Relaxed structures from a DFT study of Fe on Ga's site next to Ge on Ga's site in Ga2O3 (C2/m)

They can include metastable forms and reference structures, such as a clean host or a free molecule. Learned potentials proposed many of the starting structures, and made any amorphous part.

A periodic cell (FeGa66GeO102, charge +2, net moment 4 μB), relaxed in HSE06:
170
Lattice="-3.3664 -4.563 -11.2802 -1.3865 -12.168 5.6401 -10.8923 6.084 -5.6401" pbc="T T T"
Ga -13.563 -1.519 -15.254
Ga -13.566 1.524 -15.261
O -13.115 -4.554 -13.475
O -13.105 -1.516 -13.48
O -13.1 1.529 -13.487
Ga -10.2 -0.01 -12.951
Ga -10.205 -3.044 -12.937
O -9.209 -1.525 -12.66
O -9.22 -4.564 -12.63
Ga -13.449 -6.063 -12.309
Ga -13.437 -3.032 -12.318
Ga -13.43 0.006 -12.327
O -11.55 -6.085 -11.622
O -5.417 -4.569 -11.637
O -11.542 -3.046 -11.632
O -11.536 0.015 -11.648
O -13.612 -7.599 -10.893
O -7.464 -6.094 -10.905
O -13.6 -4.561 -10.903
O -7.464 -3.047 -10.918
O -13.588 -1.514 -10.914
Ga -11.703 -10.651 -10.241
Ga -11.716 -7.603 -10.229
Ga -5.57 -6.084 -10.242
Ga -11.704 -4.562 -10.226
Ga -5.585 -3.049 -10.224
Ga -11.696 -1.52 -10.231
Ga -11.694 1.527 -10.241
O -9.797 -7.628 -9.89
O -3.658 -6.082 -9.91
O -9.78 -4.583 -9.852
O -9.781 -1.52 -9.91
O -9.763 1.553 -9.937
Ga -8.802 -9.152 -9.665
Ga -8.812 -6.114 -9.635
Ga -8.799 -3.044 -9.614
Ga -8.802 0.008 -9.629
O -12.05 -12.164 -9.087
O -12.031 -9.125 -9.07
O -5.931 -7.606 -9.09
O -12.023 -6.095 -9.054
O -5.941 -4.577 -9.063
O -12.029 -3.046 -9.068
O -5.928 -1.525 -9.073
O -12.018 0.012 -9.082
O -11.991 3.064 -9.089
O -8.328 -12.204 -7.873
O -8.353 -9.158 -7.873
O -8.348 0.008 -7.853
O -8.422 -6.186 -7.765
O -8.35 -3.053 -7.831
Ga -5.454 -13.684 -7.293
Ga -5.451 -10.639 -7.305
Ga -11.579 -9.152 -7.304
Ga -5.44 -7.597 -7.336
Ga -11.582 -6.078 -7.29
Ga -5.462 -4.565 -7.293
Ga -11.583 -3.04 -7.295
Ga -5.466 -1.523 -7.297
Ga -11.578 0.003 -7.301
Ga -11.581 3.049 -7.298
O -4.471 -12.16 -6.998
O -10.578 -10.658 -7.024
O -4.477 -9.112 -6.995
O -10.531 -7.616 -6.982
O -4.471 -6.084 -6.998
O -10.591 -4.569 -6.971
O -4.479 -3.046 -7.005
O -10.595 -1.522 -7.005
O -10.593 1.528 -7.016
O -10.59 4.577 -7.025
Ga -8.684 -13.714 -6.697
Ga -8.67 -10.71 -6.734
Fe -8.684 -7.655 -6.703
Ga -2.558 -3.04 -6.692
Ga -8.686 -1.502 -6.69
Ga -8.688 1.521 -6.688
Ga -8.704 -4.509 -6.632
O -6.888 -7.579 -6.078
O -6.802 -13.69 -6.003
O -6.817 -10.615 -6.013
O -12.906 -9.09 -6.005
O -12.919 -6.096 -5.997
O -6.833 -4.607 -6
O -6.809 -1.53 -5.996
O -6.809 1.529 -6.006
O -8.847 -12.153 -5.294
O -8.855 -9.023 -5.325
O -2.693 -4.546 -5.281
O -8.852 -3.041 -5.254
O -2.723 -1.518 -5.277
O -8.854 0.002 -5.276
O -8.853 3.049 -5.276
O -8.902 -6.029 -5.147
Ga -6.972 -12.179 -4.592
Ga -6.942 -9.143 -4.582
Ga -13.14 -7.589 -4.605
Ga -6.959 -3.017 -4.57
Ga -6.973 0.005 -4.585
Ga -6.961 3.036 -4.59
Ga -6.943 -6.043 -4.544
O -5.057 -15.212 -4.269
O -5.064 -12.158 -4.267
O -5.047 -9.116 -4.287
O -11.126 -7.517 -4.26
O -5.04 -6.086 -4.287
O -5.052 -3.05 -4.274
O -11.179 -1.523 -4.264
O -5.061 -0.008 -4.273
O -11.186 1.526 -4.266
O -11.141 -4.6 -4.233
Ga -4.083 -13.684 -3.971
Ga -4.062 -10.645 -3.981
Ga -10.182 -9.104 -3.972
Ga -4.042 -7.604 -3.985
Ga -4.046 -4.562 -3.992
Ga -4.074 -1.523 -3.979
Ga -10.197 0.008 -3.975
Ge -10.2 -6.054 -3.942
Ga -10.176 -3.013 -3.948
O -7.283 -7.6 -3.462
O -7.335 -10.637 -3.446
O -7.294 -4.54 -3.412
O -7.31 -1.513 -3.418
O -7.304 1.524 -3.43
O -9.74 -6.07 -2.256
O -3.612 -13.686 -2.201
O -3.599 -10.65 -2.207
O -9.732 -9.106 -2.21
O -3.586 -7.612 -2.213
O -3.587 -4.565 -2.22
O -9.744 -3.036 -2.178
O -3.597 -1.523 -2.208
O -3.593 1.504 -2.215
Ga -6.856 -10.644 -1.664
Ga -6.833 -7.604 -1.668
Ga -6.826 -4.555 -1.638
Ga -6.841 -1.518 -1.646
O -5.869 -12.165 -1.382
O -5.854 -9.128 -1.394
O -5.843 -6.085 -1.384
O -11.985 -4.562 -1.375
O -5.845 -3.035 -1.352
Ga -3.958 -12.166 -1.057
Ga -3.936 -9.128 -1.055
Ga -3.921 -6.089 -1.064
Ga -3.925 -3.047 -1.06
Ga -10.085 -7.623 -1.007
Ga -10.093 -4.527 -0.996
Ga -3.941 -0.006 -1.048
O -2.031 -9.155 -0.354
O -8.194 -7.588 -0.387
O -2.035 -6.091 -0.369
O -8.193 -4.566 -0.362
O -2.039 -3.04 -0.373
O -4.085 -7.622 0.35
O -10.242 -6.075 0.34
O -4.087 -4.573 0.342
O -4.108 -10.661 0.358
Ga -2.246 -10.645 1.04
Ga -2.202 -7.605 1.045
Ga -2.2 -4.569 1.032
O -6.436 -9.136 1.35
O -6.425 -6.104 1.355
Ga -5.436 -7.627 1.635
Ga -5.46 -10.659 1.656
O -2.518 -12.162 2.203
O -2.51 -9.137 2.201
O -2.545 -6.083 2.201
Ga -2.096 -12.162 3.993

A periodic cell (FeGa66GeO102, charge +1, net moment 5 μB), relaxed in HSE06:
170
Lattice="-3.3664 -4.563 -11.2802 -1.3865 -12.168 5.6401 -10.8923 6.084 -5.6401" pbc="T T T"
Ga -13.567 -1.523 -15.253
Ga -13.56 1.522 -15.265
O -13.105 -4.562 -13.485
O -13.103 -1.518 -13.483
O -13.096 1.529 -13.491
Ga -10.208 -3.045 -12.94
Ga -10.205 -0.003 -12.95
O -9.219 -4.567 -12.651
O -9.217 -1.524 -12.66
Ga -13.442 -6.073 -12.321
Ga -13.439 -3.039 -12.326
Ga -13.434 0.005 -12.329
O -11.551 -6.09 -11.642
O -5.413 -4.564 -11.642
O -11.55 -3.042 -11.643
O -11.546 0.01 -11.649
O -13.605 -7.604 -10.91
O -7.463 -6.085 -10.914
O -13.603 -4.562 -10.915
O -7.464 -3.043 -10.923
O -13.596 -1.516 -10.917
Ga -11.705 -10.651 -10.246
Ga -11.709 -7.599 -10.234
Ga -5.573 -6.086 -10.228
Ga -11.714 -4.555 -10.237
Ga -5.575 -3.043 -10.233
Ga -11.712 -1.514 -10.236
Ga -11.705 1.528 -10.238
O -9.795 -7.607 -9.897
O -3.654 -6.082 -9.915
O -9.801 -4.557 -9.905
O -9.799 -1.512 -9.917
O -9.789 1.538 -9.917
Ga -8.81 -9.137 -9.648
Ga -8.812 -6.076 -9.629
Ga -8.813 -3.033 -9.635
Ga -8.81 0.006 -9.628
O -12.056 -12.165 -9.087
O -12.053 -9.13 -9.092
O -5.911 -7.605 -9.065
O -12.051 -6.079 -9.078
O -5.915 -4.564 -9.074
O -12.049 -3.037 -9.075
O -5.911 -1.522 -9.079
O -12.043 0.011 -9.079
O -12.009 3.063 -9.081
O -8.347 -12.181 -7.851
O -8.346 -9.158 -7.869
O -8.353 -3.023 -7.857
O -8.352 0.009 -7.852
O -8.377 -6.062 -7.835
Ga -5.447 -13.69 -7.293
Ga -5.448 -10.647 -7.299
Ga -11.611 -9.135 -7.314
Ga -5.44 -7.6 -7.29
Ga -11.608 -6.079 -7.306
Ga -5.459 -4.566 -7.298
Ga -11.593 -3.039 -7.302
Ga -5.462 -1.523 -7.302
Ga -11.591 0.004 -7.302
Ga -11.587 3.046 -7.294
O -4.461 -12.169 -7.009
O -10.604 -10.646 -7.023
O -4.463 -9.125 -7.005
O -10.635 -7.608 -7.005
O -4.457 -6.076 -7.006
O -10.609 -4.564 -6.989
O -4.474 -3.044 -7.008
O -10.604 -1.519 -7.012
O -10.602 1.525 -7.011
O -10.593 4.571 -7.022
Ga -8.688 -13.699 -6.692
Ga -8.689 -10.673 -6.685
Fe -8.695 -7.638 -6.733
Ga -8.693 -4.522 -6.71
Ga -2.56 -3.043 -6.687
Ga -8.691 -1.505 -6.695
Ga -8.691 1.517 -6.684
O -6.795 -13.693 -6.007
O -6.797 -10.644 -6.007
O -12.933 -9.105 -5.995
O -6.788 -7.582 -5.987
O -12.938 -6.082 -5.99
O -6.822 -4.587 -6.006
O -6.807 -1.528 -6.005
O -6.806 1.524 -6.004
O -8.85 -12.171 -5.282
O -8.843 -9.144 -5.272
O -2.702 -4.549 -5.278
O -8.853 -3.052 -5.282
O -2.726 -1.516 -5.274
O -8.855 -0.003 -5.279
O -8.855 3.043 -5.272
O -8.901 -6.07 -5.18
Ga -6.959 -12.168 -4.593
Ga -6.95 -9.128 -4.592
Ga -13.134 -7.597 -4.606
Ga -6.924 -6.088 -4.581
Ga -6.959 -3.044 -4.594
Ga -6.971 -0.004 -4.591
Ga -6.963 3.035 -4.589
O -5.042 -15.211 -4.276
O -5.045 -12.166 -4.267
O -5.039 -9.124 -4.264
O -11.125 -7.544 -4.251
O -5.024 -6.083 -4.261
O -5.049 -3.05 -4.271
O -11.175 -1.536 -4.272
O -5.061 -0.004 -4.27
O -11.184 1.519 -4.269
O -11.133 -4.622 -4.243
Ga -4.063 -13.687 -3.973
Ga -4.055 -10.647 -3.977
Ga -10.163 -9.136 -3.973
Ga -4.041 -7.609 -3.976
Ge -10.188 -6.081 -3.966
Ga -4.042 -4.559 -3.978
Ga -10.168 -3.033 -3.971
Ga -4.074 -1.522 -3.978
Ga -10.199 -0.002 -3.979
O -7.299 -10.646 -3.436
O -7.298 -7.603 -3.433
O -7.292 -4.568 -3.435
O -7.307 -1.53 -3.435
O -7.304 1.517 -3.435
O -9.742 -6.082 -2.271
O -3.601 -13.688 -2.199
O -3.597 -10.651 -2.199
O -9.742 -9.118 -2.199
O -3.585 -7.611 -2.2
O -3.582 -4.559 -2.205
O -9.74 -3.046 -2.198
O -3.595 -1.522 -2.208
O -3.596 1.514 -2.212
Ga -6.846 -10.646 -1.66
Ga -6.83 -7.605 -1.659
Ga -6.827 -4.564 -1.662
Ga -6.84 -1.524 -1.66
O -5.863 -12.169 -1.371
O -5.851 -9.128 -1.369
O -5.839 -6.085 -1.373
O -11.978 -4.568 -1.381
O -5.846 -3.042 -1.365
Ga -3.923 -6.085 -1.051
Ga -3.956 -12.168 -1.05
Ga -3.939 -9.127 -1.046
Ga -10.085 -7.629 -1.015
Ga -10.083 -4.535 -1.013
Ga -3.929 -3.041 -1.048
Ga -3.938 -0.003 -1.048
O -2.035 -9.151 -0.352
O -8.195 -7.593 -0.382
O -2.039 -6.091 -0.362
O -8.19 -4.572 -0.38
O -2.039 -3.037 -0.361
O -10.243 -6.083 0.328
O -4.113 -10.653 0.367
O -4.089 -7.617 0.367
O -4.088 -4.566 0.358
Ga -2.244 -10.654 1.037
Ga -2.201 -7.609 1.046
Ga -2.204 -4.564 1.052
O -6.44 -9.126 1.364
O -6.43 -6.093 1.355
Ga -5.464 -10.651 1.66
Ga -5.441 -7.612 1.656
O -2.517 -12.169 2.204
O -2.505 -9.145 2.201
O -2.533 -6.091 2.205
Ga -2.092 -12.166 3.991

A periodic cell (FeGa66GeO102, net moment 4 μB), relaxed in HSE06:
170
Lattice="-3.3664 -4.563 -11.2802 -1.3865 -12.168 5.6401 -10.8923 6.084 -5.6401" pbc="T T T"
Ga -13.574 1.517 -15.255
O -13.089 -4.571 -13.484
O -13.092 -1.52 -13.485
O -13.098 1.519 -13.484
Ga -10.208 -3.044 -12.943
Ga -10.208 0 -12.936
O -9.213 -4.562 -12.66
O -9.224 -1.523 -12.65
Ga -13.44 -6.09 -12.33
Ga -13.438 -3.046 -12.33
Ga -13.444 -0.001 -12.323
O -11.538 -6.113 -11.641
O -5.413 -4.568 -11.645
O -11.553 -3.05 -11.648
O -11.555 -0.003 -11.643
O -13.608 -7.616 -10.921
O -7.459 -6.092 -10.927
O -13.597 -4.576 -10.92
O -7.469 -3.05 -10.911
O -13.606 -1.526 -10.92
Ga -11.748 -10.647 -10.253
Ga -11.734 -7.616 -10.243
Ga -5.572 -6.084 -10.222
Ga -11.71 -4.565 -10.24
Ga -5.571 -3.04 -10.234
Ga -11.719 -1.522 -10.232
Ga -11.72 1.52 -10.228
O -9.729 -7.67 -9.868
O -3.657 -6.093 -9.914
O -9.799 -4.573 -9.941
O -9.808 -1.525 -9.91
O -9.812 1.513 -9.903
Ge -8.796 -9.147 -9.605
Ga -8.772 -6.06 -9.6
Ga -8.82 -3.047 -9.613
Ga -8.818 -0.005 -9.617
O -12.019 -12.156 -9.083
O -12.042 -9.138 -9.092
O -5.899 -7.611 -9.067
O -12.025 -6.096 -9.096
O -5.886 -4.558 -9.08
O -12.051 -3.046 -9.08
O -5.901 -1.522 -9.074
O -12.067 0 -9.071
O -12.058 3.045 -9.069
O -8.295 -9.248 -7.956
O -8.27 -5.961 -7.883
O -8.365 -12.181 -7.834
O -8.363 -3.015 -7.842
O -8.357 0.007 -7.844
Ga -5.458 -13.69 -7.301
Ga -5.445 -10.653 -7.299
Ga -11.621 -9.129 -7.3
Ga -5.451 -7.605 -7.279
Ga -11.603 -6.083 -7.304
Ga -5.456 -4.561 -7.298
Ga -11.593 -3.038 -7.302
Ga -5.448 -1.52 -7.3
Ga -11.599 0.007 -7.298
Ga -11.599 3.039 -7.296
O -4.457 -12.176 -7.017
O -10.61 -10.644 -7.027
O -4.452 -9.132 -7.021
O -10.665 -7.612 -7.045
O -4.458 -6.08 -7.016
O -10.616 -4.56 -7.017
O -4.458 -3.04 -7.012
O -10.616 -1.511 -7.006
O -10.608 1.523 -7.002
O -10.615 4.559 -7.006
Ga -8.696 -13.697 -6.672
Ga -8.699 -10.667 -6.653
Fe -8.701 -7.585 -6.681
Ga -8.686 -4.555 -6.681
Ga -2.554 -3.045 -6.68
Ga -8.692 -1.512 -6.681
Ga -8.687 1.525 -6.689
O -6.798 -13.697 -6.002
O -6.787 -10.671 -6.013
O -12.951 -9.138 -5.993
O -6.737 -7.612 -5.951
O -12.943 -6.075 -5.998
O -6.771 -4.527 -5.988
O -6.788 -1.505 -6.003
O -6.79 1.531 -6.007
O -8.855 -12.198 -5.269
O -8.837 -9.253 -5.254
O -2.718 -4.567 -5.266
O -8.846 -3.008 -5.275
O -2.704 -1.517 -5.279
O -8.844 0.01 -5.277
O -8.843 3.051 -5.276
O -8.832 -5.951 -5.227
Ga -6.953 -12.169 -4.592
Ga -6.966 -9.123 -4.604
Ga -13.085 -7.605 -4.594
Ga -6.97 -6.081 -4.598
Ga -6.949 -3.039 -4.599
Ga -6.951 0.003 -4.6
Ga -6.953 3.044 -4.6
O -5.043 -15.212 -4.272
O -5.036 -12.176 -4.273
O -5.041 -9.138 -4.262
O -11.165 -7.606 -4.275
O -11.198 -4.554 -4.259
O -5.031 -3.029 -4.253
O -11.18 -1.519 -4.272
O -5.038 0.012 -4.271
O -11.165 1.519 -4.269
O -5.044 -6.081 -4.244
Ga -4.056 -13.696 -3.977
Ga -4.053 -10.654 -3.982
Ga -10.184 -9.14 -3.991
Ga -4.066 -7.611 -3.992
Ga -10.187 -6.071 -3.985
Ga -4.062 -4.56 -3.968
Ga -10.191 -3.044 -3.987
Ga -4.047 -1.507 -3.988
Ga -10.183 -0.006 -3.978
Ga -10.184 3.042 -3.977
O -7.27 -10.657 -3.432
O -7.318 -7.606 -3.428
O -7.264 -4.546 -3.421
O -7.285 -1.516 -3.437
O -7.289 1.527 -3.441
O -3.583 -13.696 -2.206
O -3.587 -10.657 -2.207
O -9.745 -9.125 -2.204
O -3.595 -7.618 -2.214
O -9.75 -6.083 -2.198
O -3.625 -4.559 -2.173
O -9.735 -3.046 -2.208
O -3.588 -1.506 -2.212
O -3.6 1.526 -2.203
Ga -6.827 -10.65 -1.661
Ga -6.84 -7.607 -1.666
Ga -6.824 -4.56 -1.657
Ga -6.834 -1.52 -1.665
O -5.839 -12.171 -1.367
O -5.846 -9.123 -1.366
O -11.998 -4.564 -1.372
O -5.848 -6.089 -1.349
O -5.845 -3.036 -1.334
Ga -3.932 -9.139 -1.052
Ga -10.084 -7.607 -1.055
Ga -3.935 -6.115 -1.068
Ga -10.086 -4.563 -1.056
Ga -3.932 -3.008 -1.064
Ga -3.929 -12.175 -1.045
Ga -3.934 0.01 -1.045
O -2.049 -9.113 -0.364
O -8.178 -7.588 -0.359
O -2.066 -6.059 -0.364
O -8.175 -4.563 -0.359
O -2.064 -3.067 -0.358
O -4.098 -10.638 0.365
O -4.097 -7.592 0.364
O -10.251 -6.086 0.362
O -4.148 -4.567 0.441
Ga -2.209 -10.646 1.049
Ga -2.199 -7.609 1.046
Ga -2.177 -4.564 1.066
O -6.424 -9.109 1.367
O -6.392 -6.035 1.363
Ga -5.44 -10.637 1.661
Ga -5.417 -7.611 1.674
O -2.545 -12.171 2.204
O -2.557 -9.121 2.205
O -2.52 -6.09 2.2
Ga -2.091 -12.17 3.979

A periodic cell (FeGa66GeO102, charge +2, net moment 4 μB), relaxed in DD-r2SCAN (26.5% exact exchange):
170
Lattice="-3.3153 -4.5262 -11.2031 -1.3831 -12.0698 5.6015 -10.7797 6.0349 -5.6015" pbc="T T T"
Ga -13.405 1.512 -15.155
Ga -13.402 -1.507 -15.148
O -12.959 -4.519 -13.383
O -12.95 -1.504 -13.387
O -12.943 1.517 -13.394
Ga -10.085 -0.009 -12.862
Ga -10.09 -3.019 -12.849
O -9.097 -1.513 -12.576
O -9.108 -4.528 -12.548
Ga -13.298 -6.016 -12.224
Ga -13.286 -3.009 -12.233
Ga -13.279 0.006 -12.241
O -5.342 -4.532 -11.552
O -11.404 0.014 -11.564
O -11.418 -6.037 -11.541
O -11.41 -3.022 -11.549
O -13.466 -7.538 -10.823
O -7.377 -6.044 -10.835
O -13.455 -4.525 -10.833
O -7.377 -3.022 -10.847
O -13.443 -1.502 -10.842
Ga -11.576 -10.565 -10.171
Ga -11.588 -7.542 -10.161
Ga -5.501 -6.035 -10.171
Ga -11.577 -4.525 -10.157
Ga -5.515 -3.025 -10.153
Ga -11.57 -1.508 -10.161
Ga -11.568 1.512 -10.169
O -9.657 1.537 -9.866
O -9.689 -7.566 -9.818
O -3.608 -6.033 -9.837
O -9.674 -4.545 -9.784
O -9.675 -1.508 -9.839
Ga -8.697 -9.078 -9.593
Ga -8.707 -6.063 -9.567
Ga -8.697 0.006 -9.562
Ga -8.695 -3.019 -9.55
O -11.928 -12.066 -9.023
O -11.911 -9.052 -9.009
O -5.868 -7.544 -9.024
O -11.904 -6.045 -8.994
O -5.876 -4.541 -8.999
O -11.909 -3.021 -9.005
O -5.863 -1.513 -9.01
O -11.899 0.01 -9.017
O -11.869 3.037 -9.024
O -8.228 -12.105 -7.817
O -8.252 -9.083 -7.816
O -8.249 -3.027 -7.78
O -8.247 0.008 -7.799
O -8.317 -6.124 -7.717
Ga -5.391 -10.554 -7.253
Ga -11.464 -9.078 -7.256
Ga -5.375 -7.536 -7.285
Ga -11.462 0.003 -7.25
Ga -5.393 -13.574 -7.242
Ga -11.47 -6.027 -7.243
Ga -5.402 -4.528 -7.241
Ga -11.467 -3.015 -7.245
Ga -5.405 -1.511 -7.247
Ga -11.464 3.023 -7.247
O -4.414 -12.063 -6.952
O -10.465 -10.571 -6.977
O -4.412 -6.033 -6.951
O -4.421 -3.021 -6.958
O -10.481 -1.51 -6.959
O -10.479 1.515 -6.969
O -10.476 4.539 -6.979
O -4.419 -9.04 -6.948
O -10.426 -7.552 -6.938
O -10.479 -4.532 -6.926
Ga -8.575 -10.622 -6.686
Ga -8.588 -13.604 -6.65
Fe -8.591 -7.589 -6.648
Ga -8.608 -4.473 -6.593
Ga -2.519 -3.015 -6.644
Ga -8.591 -1.49 -6.644
Ga -8.592 1.508 -6.639
O -6.724 -13.58 -5.957
O -6.738 -10.53 -5.965
O -12.771 -9.017 -5.959
O -6.803 -7.515 -6.027
O -12.785 -6.046 -5.951
O -6.755 -4.568 -5.954
O -6.731 -1.518 -5.952
O -6.731 1.515 -5.96
O -8.756 -12.056 -5.26
O -8.764 -8.957 -5.285
O -2.661 -4.509 -5.246
O -8.762 -3.019 -5.223
O -2.69 -1.506 -5.243
O -8.764 0.002 -5.242
O -8.762 3.024 -5.242
O -8.812 -5.991 -5.12
Ga -6.898 -12.082 -4.56
Ga -13.006 -7.53 -4.571
Ga -6.9 0.004 -4.554
Ga -6.889 3.011 -4.558
Ga -6.869 -9.073 -4.545
Ga -6.868 -5.996 -4.513
Ga -6.887 -2.995 -4.541
O -4.993 -9.043 -4.253
O -4.985 -6.039 -4.253
O -5.002 -15.09 -4.236
O -5.01 -12.06 -4.233
O -11.017 -7.461 -4.229
O -11.029 -4.565 -4.203
O -4.998 -3.027 -4.241
O -11.069 -1.51 -4.232
O -5.008 -0.008 -4.24
O -11.075 1.514 -4.232
Ga -4.009 -10.559 -3.951
Ga -3.989 -7.543 -3.955
Ga -3.995 -4.526 -3.962
Ga -4.023 -1.512 -3.951
Ga -4.031 -13.573 -3.943
Ga -10.077 -9.035 -3.941
Ge -10.095 -6.009 -3.916
Ga -10.069 -2.989 -3.922
Ga -10.088 0.008 -3.946
O -7.267 -10.553 -3.419
O -7.216 -7.54 -3.435
O -7.229 -4.506 -3.388
O -7.243 -1.503 -3.396
O -7.237 1.51 -3.406
O -3.563 -13.575 -2.185
O -3.551 -10.564 -2.191
O -9.629 -9.033 -2.193
O -3.538 -7.551 -2.195
O -9.638 -6.023 -2.243
O -3.54 -4.529 -2.203
O -9.641 -3.013 -2.165
O -3.549 -1.512 -2.193
O -3.546 1.492 -2.199
Ga -6.792 -10.56 -1.651
Ga -6.769 -7.544 -1.655
Ga -6.762 -4.519 -1.627
Ga -6.778 -1.507 -1.636
O -5.807 -12.068 -1.373
O -5.792 -9.056 -1.385
O -5.782 -6.036 -1.377
O -11.867 -4.527 -1.368
O -5.785 -3.011 -1.346
Ga -3.88 -6.04 -1.053
Ga -3.915 -12.068 -1.046
Ga -3.894 -9.055 -1.045
Ga -9.986 -7.562 -0.999
Ga -9.993 -4.492 -0.99
Ga -3.884 -3.023 -1.05
Ga -3.899 -0.007 -1.04
O -8.113 -7.527 -0.38
O -2.012 -6.042 -0.36
O -8.112 -4.531 -0.358
O -2.016 -3.015 -0.363
O -2.008 -9.081 -0.346
O -4.05 -7.56 0.346
O -10.147 -6.027 0.335
O -4.052 -4.535 0.339
O -4.071 -10.575 0.354
Ga -2.225 -10.559 1.034
Ga -2.184 -7.543 1.039
Ga -2.183 -4.532 1.027
O -6.38 -9.063 1.345
O -6.368 -6.054 1.35
Ga -5.405 -10.573 1.646
Ga -5.383 -7.565 1.626
O -2.502 -12.065 2.189
O -2.497 -9.063 2.188
O -2.532 -6.034 2.189
Ga -2.088 -12.064 3.966

A periodic cell (FeGa66GeO102, charge +1, net moment 5 μB), relaxed in DD-r2SCAN (26.5% exact exchange):
170
Lattice="-3.3153 -4.5262 -11.2031 -1.3831 -12.0698 5.6015 -10.7797 6.0349 -5.6015" pbc="T T T"
Ga -13.399 1.51 -15.159
Ga -13.407 -1.51 -15.147
O -12.949 -4.526 -13.392
O -12.947 -1.506 -13.39
O -12.939 1.516 -13.397
Ga -10.092 -3.021 -12.851
Ga -10.09 -0.004 -12.86
O -9.106 -4.53 -12.567
O -9.105 -1.512 -12.575
Ga -13.291 -6.024 -12.236
Ga -13.288 -3.014 -12.24
Ga -13.283 0.005 -12.243
O -11.418 -6.041 -11.559
O -5.338 -4.527 -11.556
O -11.417 -3.018 -11.559
O -11.413 0.009 -11.564
O -7.376 -3.019 -10.851
O -13.459 -7.543 -10.839
O -7.375 -6.036 -10.842
O -13.457 -4.525 -10.843
O -13.45 -1.504 -10.845
Ga -11.578 -10.566 -10.175
Ga -11.581 -7.538 -10.164
Ga -5.503 -6.036 -10.157
Ga -11.586 -4.519 -10.167
Ga -5.504 -3.018 -10.161
Ga -11.584 -1.503 -10.165
Ga -11.578 1.514 -10.167
O -9.686 -7.546 -9.825
O -3.603 -6.033 -9.843
O -9.692 -4.521 -9.835
O -9.691 -1.5 -9.845
O -9.681 1.523 -9.845
Ga -8.704 -9.064 -9.578
Ga -8.706 -6.028 -9.56
Ga -8.707 -3.009 -9.567
Ga -8.703 0.004 -9.56
O -11.933 -12.068 -9.023
O -11.931 -9.057 -9.029
O -5.846 -7.543 -9.001
O -11.93 -6.03 -9.017
O -5.849 -4.527 -9.009
O -11.926 -3.014 -9.011
O -5.846 -1.51 -9.015
O -11.921 0.01 -9.015
O -11.886 3.037 -9.016
O -8.245 -12.084 -7.796
O -8.242 -9.088 -7.814
O -8.273 -6.009 -7.782
O -8.252 -2.998 -7.803
O -8.251 0.009 -7.797
Ga -11.494 -9.063 -7.264
Ga -11.492 -6.029 -7.258
Ga -11.475 -3.014 -7.252
Ga -5.401 -1.51 -7.251
Ga -11.473 0.003 -7.251
Ga -5.386 -13.58 -7.242
Ga -5.388 -10.561 -7.247
Ga -5.379 -7.539 -7.239
Ga -5.398 -4.529 -7.246
Ga -11.469 3.021 -7.243
O -4.403 -12.071 -6.962
O -10.489 -10.56 -6.976
O -4.405 -9.052 -6.958
O -10.525 -7.546 -6.959
O -4.4 -6.027 -6.959
O -4.416 -3.019 -6.961
O -10.489 -1.507 -6.965
O -10.487 1.512 -6.964
O -10.478 4.533 -6.976
O -10.494 -4.528 -6.943
Fe -8.599 -7.574 -6.676
Ga -8.596 -4.485 -6.664
Ga -8.591 -13.589 -6.644
Ga -8.592 -10.587 -6.64
Ga -2.521 -3.018 -6.639
Ga -8.595 -1.493 -6.647
Ga -8.595 1.505 -6.636
O -6.717 -13.583 -5.96
O -6.719 -10.559 -5.959
O -6.743 -4.55 -5.959
O -6.728 -1.516 -5.959
O -6.727 1.512 -5.958
O -12.796 -9.032 -5.948
O -6.707 -7.521 -5.939
O -12.802 -6.033 -5.944
O -8.758 -12.073 -5.248
O -8.753 -9.07 -5.236
O -2.668 -4.512 -5.244
O -8.762 -3.028 -5.249
O -2.692 -1.504 -5.239
O -8.764 -0.003 -5.245
O -8.764 3.018 -5.239
O -8.81 -6.023 -5.148
Ga -6.885 -12.07 -4.561
Ga -6.875 -9.056 -4.558
Ga -12.999 -7.537 -4.573
Ga -6.886 -3.02 -4.562
Ga -6.897 -0.004 -4.559
Ga -6.89 3.01 -4.557
Ga -6.85 -6.038 -4.548
O -4.987 -15.088 -4.243
O -4.99 -12.068 -4.233
O -4.984 -9.05 -4.229
O -11.015 -7.485 -4.219
O -4.97 -6.034 -4.226
O -11.022 -4.584 -4.212
O -4.995 -3.026 -4.238
O -11.063 -1.523 -4.239
O -5.006 -0.005 -4.237
O -11.072 1.507 -4.235
Ga -10.09 -0.001 -3.95
Ga -4.01 -13.576 -3.944
Ga -4.002 -10.562 -3.947
Ga -10.058 -9.065 -3.943
Ga -3.989 -7.548 -3.946
Ge -10.083 -6.032 -3.938
Ga -3.99 -4.523 -3.948
Ga -10.061 -3.007 -3.943
Ga -4.022 -1.511 -3.949
O -7.231 -10.56 -3.41
O -7.23 -7.542 -3.407
O -7.226 -4.531 -3.409
O -7.24 -1.518 -3.41
O -7.236 1.505 -3.41
O -9.641 -6.033 -2.255
O -3.552 -13.578 -2.182
O -3.549 -10.565 -2.183
O -9.638 -9.044 -2.183
O -3.537 -7.55 -2.183
O -3.535 -4.522 -2.188
O -9.636 -3.022 -2.183
O -3.547 -1.51 -2.192
O -3.548 1.501 -2.196
Ga -6.782 -10.561 -1.647
Ga -6.765 -7.545 -1.646
Ga -6.762 -4.527 -1.649
Ga -6.776 -1.512 -1.648
O -5.8 -12.071 -1.362
O -5.789 -9.055 -1.361
O -5.778 -6.036 -1.365
O -11.86 -4.532 -1.373
O -5.785 -3.018 -1.357
Ga -3.912 -12.07 -1.039
Ga -3.895 -9.054 -1.036
Ga -9.985 -7.567 -1.007
Ga -3.881 -6.036 -1.041
Ga -9.984 -4.499 -1.005
Ga -3.887 -3.017 -1.037
Ga -3.896 -0.003 -1.039
O -8.114 -7.532 -0.375
O -2.015 -6.042 -0.354
O -8.108 -4.536 -0.374
O -2.016 -3.013 -0.352
O -2.01 -9.077 -0.344
O -10.148 -6.034 0.324
O -4.075 -10.567 0.363
O -4.052 -7.556 0.362
O -4.052 -4.529 0.354
Ga -2.222 -10.567 1.032
Ga -2.183 -7.547 1.041
Ga -2.186 -4.527 1.047
O -6.373 -6.045 1.349
O -6.382 -9.052 1.359
Ga -5.386 -7.551 1.646
Ga -5.409 -10.565 1.651
O -2.502 -12.071 2.191
O -2.491 -9.07 2.189
O -2.52 -6.042 2.192
Ga -2.084 -12.069 3.965
